Calculations on orthorhombic MgGeZn3O5 (Imm2) with PBEsol yield an E_f of -1.54 eV per atom.

Calculations on ScZn2BiO6 (R3) with PBEsol yield an E_f of -1.78 eV per atom.